- Hf₀.₅Zr₀.₅O₂ in the tetragonal P42/nmc structure with Al replacing 3.12% of the cations and H replacing 1.56% of the anions, fully relaxed, single Zr₁₆Hf₁₅AlO₆₃H SQS: DFT (PBEsol) (remark: the same calculation in r2SCAN+rVV10 missed its lab check; the cell is held, and may deform if free; functionals disagree widely) mean static dielectric constant at fixed strain 54.5, ε_min^S (static, smallest principal value) 19.5, median principal value of the static relative permittivity tensor, constant strain 68.6, ε_max^S (static, largest principal value) 75.3
- H_i defect in amorphous In-Ga-Sn-Zn oxide (In:Ga:Sn:Zn = 2:1:1:2), 145-atom model no. 3, E_F = E_CBM, chemical potential from ½H₂: DD-PBE0 (remark: a learned potential made the glass; not checked against measurements) formation energy at the most stable site in charge state +1 -0.63 eV, minimum formation energy across sites in the -1 charge state, excluding non-hydride configurations at -1 0.17 eV
- clean Cu(111), C atom (bonded to H and 2 C; one of 2 alike) of intact adsorbed InCp, adsorbed at an areal density of 1.14/nm²: r²SCAN ΔSCF on r²SCAN+rVV10 geometries (remark: not checked against measurements) core-level C 1s binding-energy shift (relative to C bonded to H, 2 C and In in gaseous InCp, after adding the adsorbate-free surface's work function) -0.68 eV, initial-state part of the C 1s shift (relative to C bonded to H, 2 C and In in gaseous InCp, after adding the adsorbate-free surface's work function) 1.16 eV, final-state (screening) part of the C 1s shift (relative to C bonded to H, 2 C and In in gaseous InCp, after adding the adsorbate-free surface's work function) -1.84 eV
- V_O near the a-ZrO₂/a-Al₂O₃ interface, 0.0 Å from interface 1 in a-Al₂O₃, coordinated by 2 Al and 1 Zr: hybrid DFT (HSE06) (remark: one site in one model; the glass itself may hold the carrier; not converged with the cell's size; an unsure charge correction; this method missed its lab check; includes rebonding) vertical charge transition level above the VBM of amorphous ZrO₂ (charge 0 → +1) 2.37 eV, Franck-Condon shift in the final state of the 0 → +1 charge transition 2.52 eV, total mass-weighted displacement, +1/0 21.1 amu^½ Å
- bare (0001) surface of α-Al₂O₃, surface O atom (bonded to 5 Al; 2.2 Å below the adsorbate-free surface's top heavy atom) beside the adsorbed product of the step CCTBA → CO* + C11H10Co2O5* (CCTBA dissociates at its Co-C bond), adsorbed at an areal density of 0.73/nm²: PBEsol ΔSCF on r²SCAN+rVV10 geometries (remark: its lab check passed, but had no case like this; the product may have lower forms) O 1s BE (vs. E_vac of the adsorbate-free surface, one-point calibration to experiment) 535.75 eV, XPS chemical shift of O 1s from the substrate component 0.29 eV
- TiSi (space group Pnma), (011) slab, FeB-type, b < c < a setting, slab thickness 17.6 Å, 1×1 cell relaxation, interplanar spacing at the cut 0.62 Å, Si on both outer faces, Ti atom lying 0.85 Å under the outermost atom: DFT (r2SCAN) (remark: r2SCAN probably overstates the clean faces' magnetism) outward displacement from the ideal bulk position -0.09 Å, in-plane shift Δr_∥ from the bulk lattice site 0.05 Å, net Bader charge 1.16 e, d_min(Ti-Si) 2.535 Å, atomic moment μ_at 0.43 μ_B
- zinc-blende ZnS (space group F-43m), Be migration by the interstitial mechanism, path: the lowest for long-range travel, charge +2: DFT (r2SCAN) (remark: not checked against measurements) diffusion energy barrier 1.30 eV, migration volume (positive if pressure raises the barrier) 1.3 Å3, strain derivative of the migration barrier for biaxial strain in the (001) plane (tensile positive), minimum over orientations -13 meV/%, maximum ∂E_m/∂ε_biax over orientations, (001) plane, tensile strain positive 2 meV/%, lower limit over orientations of the slope of hopping barrier versus tensile strain, uniaxial loading along [110] -26 meV/%, maximum strain derivative of the migration barrier over orientations, uniaxial stress along [110] (tensile strain positive) 20 meV/%
- reaction SiH3N(CH3)2* → N(CH3)2* + SiH3* on Co/Si-terminated CoSi(100) precovered with 3.4 N(CH3)2 per nm², cell cross-section 1.17 nm^2: harmonic transition-state theory on rev-vdW-DF2 (remark: this method missed its lab check on clean surfaces' barriers; the barrier may be too high, as the path starts above the reactants' lowest state; may be too fast, as any rise to the separated fragments isn't counted) log10 γ (reaction probability per gas-phase collision with the surface, no blocking by the layer, 300 °C) -9.6
- amorphous In-Ga-Zn-O (In:Ga:Zn = 1:4:1), Ga atom (bonded to 5 O; 3.32 Å from the defect) at an O vacancy (charge +2; the missing O was bonded to 1 In, 2 Ga and 1 Zn; nearest metals In at 2.4 Å, Ga at 2.5 Å, Zn at 2.7 Å, Ga at 2.8 Å and Zn at 3.2 Å): DFT (r2SCAN) (remark: such values missed their lab check; a learned potential made the glass; includes a lasting rearrangement of the glass) ⁷¹Ga NMR quadrupolar coupling parameter C_Q -13.1 MHz, η (EFG) 0.88
- beta-Ga₂O₃, defect pair of a vacancy on the oxygen sublattice and hafnium on the gallium site (V_O–Hf_Ga), on the 6-fold O-coordinated Ga site (mean Ga–O 2.00 Å) and the 4-fold Ga-coordinated O site (mean O–Ga 2.01 Å), magnetic moment 1 μB in the +2 charge state and 0 μB in the +1 state, metastable configuration for charges +2 and +1: HSE06 + one-dimensional multiphonon theory (remark: one charge is never the lowest (negative U); the pair isn't bound at some charges; the host also self-traps holes; the repulsion is overstated; such values missed their lab check badly, and real capture can be far faster) hole capture cross section by direct multiphonon emission at 300 K for the defect in charge state +1 1e-23 cm², hole capture cross section by direct multiphonon emission at 450 K for the defect in charge state +1 1.8e-22 cm², hole trapping coefficient at 300 K via direct multiphonon emission, trap charge state +1 prior to capture 6e-17 cm³/s, E_a of the hole-capture cross-section σ_p(T) around 300 K (initial charge state q = +1) 0.19 eV
- amorphous Ga-Zn-O with Ga:Zn = 5:1, Zn atom (bonded to 4 O; 3.19 Å from the defect) at an O vacancy (charge +2; the missing O was bonded to 3 Ga; nearest metals Ga at 2.0 Å, Ga at 2.1 Å, Ga at 2.7 Å, Ga at 2.7 Å and Zn at 3.2 Å): DFT (r2SCAN) (remark: such values missed their lab check; a learned potential made the glass) ⁶⁷Zn quadrupolar coupling constant C_Q -27.0 MHz, η (EFG) 0.65
- reaction AlH3(N(CH3)3)* → AlH2(N(CH3)3)* + H* on Al-terminated RuAl(100) precovered with 13.0 F per nm², cell cross-section 1.07 nm^2: harmonic transition-state theory on r²SCAN+rVV10//rev-vdW-DF2 (remark: the same calculation in rev-vdW-DF2 missed its lab check on clean surfaces' barriers; the layer rearranges into a higher form than its reference, and a lower one may exist; an adsorbed state may be short-lived; the surface itself rearranges; no saddle, as the path falls straight to the products; may be too fast, as any rise to the separated fragments isn't counted) log10(k_f/s⁻¹) at 200 °C 12.8, log10(k_f/s⁻¹) at 300 °C 12.7, log10(k_f/s⁻¹) at 400 °C 12.6
- amorphous HfO₂ film with W(110) top and bottom electrodes and 6.2 × 10¹⁴ cm⁻² of extra oxygen, Al on W's site (in the electrode's outer plane; nearest its centre are Al at 0.0 Å, O at 1.8 Å and W at 2.6 Å) in a stack: PBEsol on r²SCAN geometries (remark: atoms' shifts narrowly missed their lab check; one small model of the interface; the stack has a lower, rebuilt form) defect-induced initial-state O 1s core-level shift for one atom 1.8 Å from the defect center -0.50 eV, defect-induced initial-state W 4f core-level shift for one atom 2.6 Å from the defect center -0.18 eV, defect-induced chemical shift of the tungsten 4f binding energy (initial state, one atom, lower-valued of 2 environments at 2.7 Å from the defect centre) -0.24 eV, defect-induced chemical shift of the tungsten 4f binding energy (initial state, one atom, higher-valued of 2 environments at 2.7 Å from the defect centre) -0.06 eV, defect-induced chemical shift of the tungsten 4f binding energy (initial state, one atom, lower-valued of 2 environments at 2.8 Å from the defect centre) -0.19 eV, defect-induced chemical shift of the tungsten 4f binding energy (initial state, one atom, higher-valued of 2 environments at 2.8 Å from the defect centre) -0.04 eV
- GaN, defect pair of the nitrogen self-interstitial and manganese on the gallium site (Nᵢ–Mn_Ga), charge 0, spin 5/2, about C1 symmetry, nucleus: Ga with 4 N at 1.92 to 1.96 Å, 3.13 Å from the atom with the most spin: DD-PBE0 on HSE06 geometries (remark: a state with opposed spins is lower; not HSE06's ground state; the sign means little, as η is near 1) ⁶⁹Ga quadrupole coupling constant -7.37 MHz
- monolayer PtSe2 on a polar monolayer of CuBiP2Se6, √3×√3 on 1×1 cells, rotated by 30°, the polar layer strained to fit, the polar layer's dipole away from PtSe2, which lies on its side without the Cu: rev-vdW-DF2 (remark: not checked against measurements) conduction band offset of PtSe₂ relative to the polar layer 0.113 eV, conduction-band minimum (CBM) energy of PtSe₂, with the vacuum level below the polar layer set to zero -4.175 eV
- unsupported 6-cation-layer HfO₂ (100) slab cleaved from the cubic Fm-3m phase, H₂O adsorbed on both faces, 1 per 25 Å² on each: r²SCAN+rVV10 (remark: not checked against measurements) ΔE_bulk of the parent phase relative to the m-phase (P21/c) 203.1 meV per cation